First-principles data

4H-SiC, silicon-site zinc (Zn(Si)), 4H polytype, charge -1, spin 1/2, on the hexagonal site of Si, about Cs symmetry, nucleus: Zn with 4 C at 2.00 to 2.17 Å, part of the defect, 2.17 Å from the atom with the most spin by DD-PBE0 on HSE06 geometries → quadrupole coupling eQVzz/h of ⁶⁷Zn 44.2 MHz, net spin on the atom (in its Voronoi cell) 0.077 electrons
SiN(C(CH3)(NCH(CH3)2))(CH(CH3)2) adsorbed on the (100) surface of CoSi terminated by both Co and Si by rev-vdW-DF2 → shortest bond from adsorbate N to surface Co 2.05 Å, shortest bond from adsorbate Si to surface Si 2.29 Å, shortest bond from adsorbate Si to surface Co 2.39 Å, longest C-C bond length within the adsorbate 1.53 Å, longest C-N bond length within the adsorbate 1.50 Å, N-Si bond length within the adsorbate 1.77 Å
In–P bond-breaking reaction of the InP model cluster In(OH)2(H2O)-PH2 with AcOH in water, 3 further explicit waters, etchant at 1 mol/L, a path on which the metal first binds the new group by ωB97M-V/SMD//B3LYP-D4 (remark: this method missed its lab check; the metal has fewer neighbors than in many solids, so may react far more easily than its film; the metal may hold too few waters; ωB97M-V's barriers on metals are below measured ones) → Gibbs energy barrier at 25 °C (largest rise from the reactants or any minimum reached first) 101.4 kJ/mol, log10 of the Eyring rate per bond in s⁻¹ (25 °C, 1 mol/L of etchant) -5.0
Zr3P (zirconium phosphide) (#86) by RPBE//rev-vdW-DF2 (remark: not checked against measurements) → formation energy (from solid Zr and black phosphorus) -0.87 eV/atom
MoBr2* + H* → MoBr* + HBr* step on the (110) surface of Mo by r2SCAN+rVV10//rev-vdW-DF2 (remark: this method puts whole depositions too far uphill) → reaction energy (each species adsorbed separately) 2.63 eV
SiClI3(ads) on TiSi2(021) (C49 structure, Si termination, a < c < b) by detailed balance with unit sticking on optB88-vdW//rev-vdW-DF2 (remark: the same calculation in rev-vdW-DF2 missed its lab check on binding energies; some starts fell apart, so it may be short-lived) → log10 of the desorption rate constant in s⁻¹ (200 °C) 10.3, log10 of the desorption rate constant in s⁻¹ (300 °C) 11.4, log10 of the desorption rate constant in s⁻¹ (400 °C) 12.2
monoclinic HfO2, carbon–yttrium defect pair (C(O)–Y(Hf)), charge 0, at a 3-fold site of O, C1 symmetry, atom: the defect's C, with 1 O, 2 Hf and 1 Y as neighbours by r²SCAN → on-site force constant (stiffest axis, with all other atoms held) 27.9 eV/Å², on-site force constant (middle axis, with all other atoms held) 14.3 eV/Å², on-site force constant (softest axis, with all other atoms held) 6.09 eV/Å²
zinc blende ZnO with Cd on 8.33% of the cation sites, stress-free, one quasi-random Zn44Cd4O48 cell by r2SCAN+rVV10 (remark: not checked against measurements) → lattice constant a 4.579 Å
amorphous HfO2 on amorphous InGa3Zn2O8, Zn atom (bonded to 1 F at 1.96 Å and 3 O at 2.02 to 2.04 Å; bonded to the added F; 2.3 Å into the amorphous InGa3Zn2O8 from the interface) at an O vacancy with added F (charge +1; 0.8 Å into the amorphous InGa3Zn2O8 from the interface) in a stack by HSE06 ΔSCF (remark: atoms' shifts narrowly missed their lab check; one small model of the interface; includes a wider rearrangement of the stack) → core-level Zn 2p binding-energy shift (relative to the same atom without the defect) 0.74 eV
gas-phase reaction SiMe3Br → SiMe3 + Br by CCSD(T)//PBE0-D3(BJ) → bond dissociation enthalpy at 298 K 419.8 kJ/mol
pseudomorphic Cu on Os(0001) by r2SCAN+rVV10 (remark: this method missed its lab check on wetting) → energy per atom to add monolayer 1 from the unstrained bulk metal (negative if it wets) -0.23 eV, energy per atom to add monolayer 2 from the unstrained bulk metal 0.04 eV, energy per atom to add monolayer 3 from the unstrained bulk metal 0.09 eV, change in surface energy from the first monolayer, against the bulk metal -0.57 J/m², binding energy per atom of the first monolayer against free atoms (positive if bound) 4.37 eV, energy per atom to bury the first monolayer under the substrate's top layer 1.11 eV
the gas-phase reaction HfCp2(NMe2)2 → HfCp2(NMe2) + NMe2 by r2SCAN-D4//PBE0-D3(BJ) (remark: not checked against measurements) → bond dissociation enthalpy at 298 K 285.9 kJ/mol
amorphous In-Ga-Zn oxide (In:Ga:Zn = 1:1:2), O atom (bonded to 3 In and 1 Zn; 3.53 Å from the defect) at an O vacancy holding one H (charge +1; as H on metal; the missing O was bonded to 1 In, 1 Ga and 2 Zn; nearest metals Zn at 2.0 Å, Zn at 2.0 Å, In at 2.2 Å, Ga at 2.5 Å and Zn at 3.4 Å) by HSE06 on r2SCAN geometries (remark: such values missed their lab check; a learned potential made the glass) → quadrupole coupling C_Q of ¹⁷O -1.86 MHz
NbC (niobium carbide) (#225), vacancy-mediated migration of aluminum, on C's site, paired with a vacancy of C by optB86b-vdW on r2SCAN geometries (remark: not checked against measurements) → solute-vacancy binding energy (positive if they attract) -0.09 eV
CoAl intermetallic (#221), freestanding nanowire (growth direction [110], diameter 0.85 nm), 20 atoms per repeat, as Al10Co10 by r2SCAN on rescaled PBEsol geometries → largest atomic magnetic moment 1.66 μB, lowest atomic magnetic moment (negative if opposed to the largest) -1.65 μB, net sum of the atomic magnetic moments (per 20-atom cell) 2.04 μB
aqueous conversion of [Au(C2O4)(OH)(H2O)] (square planar, singlet, ligand bound by 2 carboxyl O) to [Au(C2HO4)(OH)2(H2O)] (square planar, singlet, ligand bound by 1 carboxyl O, protonated at carboxyl O), balanced by liquid water; ligand, in any protonation state: oxalate by LC-ωPBE-D3(BJ)/SMD//B3LYP-D4 with no outer waters (remark: not checked against measurements) → standard Gibbs energy change at 25 °C 24.3 kJ/mol